Computed values

Ir(cod)Cp adsorbed on Ir(211), cod: 1,5-cyclooctadiene; detailed balance with unit sticking on rev-vdW-DF2 (remark: this method missed its lab check on binding energies; an adsorbate's ring lies on the surface, and has nearly left its metal); desorption rate constant at 200 °C, log10(k/s⁻¹): -23.0; desorption rate constant at 300 °C, log10(k/s⁻¹): -15.6; desorption rate constant at 400 °C, log10(k/s⁻¹): -10.5
adsorbed CH2NH on Al-terminated NiAl(100); detailed balance with unit sticking on optB88-vdW//rev-vdW-DF2 (remark: the same calculation in rev-vdW-DF2 missed its lab check on binding energies); desorption rate constant at 200 °C, log10(k/s⁻¹): -12.3; desorption rate constant at 300 °C, log10(k/s⁻¹): -7.0; desorption rate constant at 400 °C, log10(k/s⁻¹): -3.4
Al(CH3CH(CH2)CH3)2(Me-amd) adsorbed on Al/Cu-terminated η2-CuAl(001) (axes b < c < a), Me-amd: N,N'-dimethylacetamidinate; detailed balance with unit sticking on optB88-vdW//rev-vdW-DF2 (remark: the same calculation in rev-vdW-DF2 missed its lab check on binding energies; some starts fell apart, so it may be short-lived); desorption rate constant at 200 °C, log10(k/s⁻¹): -1.7; desorption rate constant at 300 °C, log10(k/s⁻¹): 2.5; desorption rate constant at 400 °C, log10(k/s⁻¹): 5.4
BH2F* on Rh(100); detailed balance with unit sticking on r²SCAN+rVV10//rev-vdW-DF2 (remark: the same calculation in rev-vdW-DF2 missed its lab check on binding energies; some starts fell apart, so it may be short-lived); desorption rate constant at 200 °C, log10(k/s⁻¹): 12.4; desorption rate constant at 300 °C, log10(k/s⁻¹): 12.5; desorption rate constant at 400 °C, log10(k/s⁻¹): 12.5
adsorbed CH3NCCH2 on Al-terminated Ni2Al3(10-11); detailed balance with unit sticking on optB88-vdW//rev-vdW-DF2 (remark: the same calculation in rev-vdW-DF2 missed its lab check on binding energies); desorption rate constant at 200 °C, log10(k/s⁻¹): -15.3; desorption rate constant at 300 °C, log10(k/s⁻¹): -9.3; desorption rate constant at 400 °C, log10(k/s⁻¹): -5.2
AlI3 on the θ-CuAl2(101) surface terminated by Al and Cu; detailed balance with unit sticking on RPBE//rev-vdW-DF2 (remark: the same calculation in rev-vdW-DF2 missed its lab check on binding energies); desorption rate constant at 200 °C, log10(k/s⁻¹): 7.9; desorption rate constant at 300 °C, log10(k/s⁻¹): 9.4; desorption rate constant at 400 °C, log10(k/s⁻¹): 10.4
MoOBr on the Mo/Si-terminated (110) surface of tetragonal MoSi2; detailed balance with unit sticking on optB88-vdW//rev-vdW-DF2 (remark: the same calculation in rev-vdW-DF2 missed its lab check on binding energies); desorption rate constant at 200 °C, log10(k/s⁻¹): -38.3; desorption rate constant at 300 °C, log10(k/s⁻¹): -28.4; desorption rate constant at 400 °C, log10(k/s⁻¹): -21.4
HCHO on Al-terminated D0₂₃-ZrAl3(110); detailed balance with unit sticking on RPBE//rev-vdW-DF2 (remark: the same calculation in rev-vdW-DF2 missed its lab check on binding energies); desorption rate constant at 200 °C, log10(k/s⁻¹): 3.2; desorption rate constant at 300 °C, log10(k/s⁻¹): 5.5; desorption rate constant at 400 °C, log10(k/s⁻¹): 7.1
surface species Al(C2H5)2(pentane-2,4-dionato) on aluminum/ruthenium-terminated RuAl(110), acac: acetylacetonate; detailed balance with unit sticking on r²SCAN+rVV10//rev-vdW-DF2 (remark: the same calculation in rev-vdW-DF2 missed its lab check on binding energies; the slab's lower magnetic state isn't used); desorption rate constant at 200 °C, log10(k/s⁻¹): -8.9; desorption rate constant at 300 °C, log10(k/s⁻¹): -3.6; desorption rate constant at 400 °C, log10(k/s⁻¹): 0.0
SiH3CH2CHCH2 adsorbed on Co/Si-terminated CoSi2(110); detailed balance with unit sticking on r²SCAN+rVV10//rev-vdW-DF2 (remark: the same calculation in rev-vdW-DF2 missed its lab check on binding energies); desorption rate constant at 200 °C, log10(k/s⁻¹): 2.5; desorption rate constant at 300 °C, log10(k/s⁻¹): 5.2; desorption rate constant at 400 °C, log10(k/s⁻¹): 7.1